Calculated properties

compound	symmetry	system	theory	remark	energy of substitution [eV]
HfTiC2 (hafnium titanium carbide)	Pmmn	substitutional Mn on the Ti site, on 1 of 8 sublattice sites	PBE	doubtful: a missing or small moment may come from starting with too little spin, or none	3.54